{"compound": "In-Ga-O in the amorphous phase (In:Ga at. ratio 1:1)", "system": "O atom (bonded to 1 In and 2 Ga; 2.24 Å from the defect) at an O vacancy (charge +2; the missing O was bonded to 3 In and 1 Ga; nearest metals In at 2.4 Å, In at 2.5 Å, Ga at 2.7 Å, In at 2.7 Å and Ga at 3.2 Å)", "method": "DFT-r2SCAN", "remark": "such values missed their lab check; a learned potential made the glass; the structure isn't a minimum in HSE06", "¹⁷O C_Q [MHz]": 4.76, "asymmetry parameter η of the electric field gradient tensor": 0.67}
{"compound": "amorphous In-Zn oxide (In:Zn = 5:1)", "system": "O atom (bonded to 1 In and 3 Zn; 2.88 Å from the defect) at an O vacancy holding one H (charge +1; as H on metal; the missing O was bonded to 2 In and 1 Zn; nearest metals Zn at 1.9 Å, In at 2.2 Å, In at 2.5 Å, Zn at 3.2 Å and In at 3.2 Å)", "method": "HSE06 on r²SCAN geometries", "remark": "such values missed their lab check; a learned potential made the glass; the sign means little, as η is near 1", "¹⁷O C_Q [MHz]": -2.65}